Simulation summary

PET-OMat-S (machine-learned potential) gives IrAl6Si2 in P-62m a lowest optical phonon at the zone centre (negative if imaginary) of 23.70 cm⁻¹.

HISS gives the (110) surface plane of B1 SrS (8.4-Å-thick slab) (remark: doubtful: it includes the strain energy of another functional's geometry) a surface energy of 0.89 J/m².

GGA-PBEsol predicts that Sr2PdGe2 in C2/m has a lowest optical phonon at the zone centre (negative if imaginary) of 49.01 cm⁻¹.

optPBE-vdW predicts that the (10-10) surface plane of Sc3As2S in P-3m1 (9.8-Å-thick slab) has a work function of 4.09 eV.

GGA-PBEsol predicts that the (110) surface plane of Ca2AgIn in Fm-3m (5.3-Å-thick slab) has a mean distance to the nearest neighbour of 3.001 Å, a distance between the film's outermost nuclei of 2.918 Å and a shortest distance between two atoms of 2.950 Å.

PET-MAD-S 1.6 (machine-learned potential) gives a neutral As-on-Ga antisite defect (As_Ga) (next to 2 N) in Ga3B5N4As4 in Cm (32-atom supercell, referenced to the pure elements) a formation energy of 1.44 eV.

GGA-PBEsol predicts that In incorporated on the Ge sublattice (In_Ge) in ZrCuGe in I4/mmm (site fraction 1/10) has a substitution energy of 1.74 eV.

N12 gives neutral interstitial He (He_i) in MgMnCo3O8 in C2 (calculated in a cell of 26 atoms) a calculated widest gap near the Fermi level of 0.622 eV and a calculated gap between filled and empty levels of 0.000 eV.

GLLB-SC gives a sheet of CdGeBr4 in C2/m (2 ML) a calculated smallest direct gap of 4.262 eV.

r2SCANh predicts that CaO2 in C2/c has a calculated widest gap near the Fermi level of 4.803 eV and a calculated gap between filled and empty levels of 4.803 eV.

r2SCAN+rVV10 predicts that Nb3Te2 in I4/mmm (remark: doubtful: it includes the strain energy of another functional's geometry) has a formation energy of -0.41 eV per atom.

HISS predicts that the (110) surface plane of In2GeTe in I-42d (9.0-Å-thick slab) has an electron affinity of 3.64 eV.

LDA gives the (10-11) surface plane of AlB2-type MgB2 (8.5-Å-thick slab) a density of states within about 0.2 eV of the Fermi level of 0.262 states/eV per atom.

HSE predicts that AgNCO in R-3 has a lattice constant a of 16.11 Å and a lattice constant c of 5.760 Å. Experimentally, AgNCO (R-3) has a = 15.427, c = 5.726 Å (trigonal, single crystal, X-ray diffraction).

GGA-PBEsol predicts that a neutral Ni-on-Zn antisite defect (Ni_Zn) in Fe2NiZnN in P4/mmm (calculated in a cell of 30 atoms) has a density of states within about 0.4 eV of the Fermi level of 0.828 states/eV per atom, a spin polarisation near the Fermi level of -29.88 %, a net spin moment of the cell of 24.17 μB and a largest spin moment on one atom of 1.819 μB.

BEEF-vdW predicts that SrMgAu2Ga2 in C2/m has a density of states within about 0.4 eV of the Fermi level of 0.358 states/eV per atom.

PET-MAD-S 1.6 (machine-learned potential) gives the (100) surface plane of HfRh2Al5 in I4/mmm (4.1-Å-thick slab) a surface energy of 1.99 J/m².

r²SCAN predicts that a neutral B vacancy (V_B) in Y5BSe4 in I4/m (calculated in a cell of 40 atoms) has a density of states within about 0.4 eV of the Fermi level of 0.349 states/eV per atom.

r²SCAN gives the (010) surface plane of ordered Sn0.5Si0.5O2 in Cmmm (6.4-Å-thick slab) a mean distance to the nearest neighbour of 1.841 Å, a distance between the film's outermost nuclei of 5.793 Å and a shortest distance between two atoms of 1.726 Å.

GGA-PBEsol predicts that a (100) film of ordered Mg0.25Zn0.75O (roughly 11 Å in thickness, outermost Zn sites occupied by Cu) has a mean distance to the nearest neighbour of 2.071 Å, a height between the outermost atoms of 8.623 Å and a distance from a replaced site to the nearest atom of the rest of the film of 2.004 Å.

r²SCAN gives a neutral P-on-As antisite defect (P_As) in Cs2Sr2PAs in P4mm (24-atom supercell, referenced to the pure elements) a formation energy of 0.28 eV.

vdW-DF-cx gives the (10-10) surface plane of Sc2S3 in R-3c (7.4-Å-thick slab) an electron affinity of 4.64 eV.

TM gives the (100) surface plane of Sr2PtI in P2_1/m (12.3-Å-thick slab) (remark: doubtful: it includes the strain energy of another functional's geometry) a surface energy of 0.40 J/m².

HISS predicts that the (001) surface plane of Ti2V3C4 in C2/m (19.0-Å-thick slab) has a work function of 3.07 eV.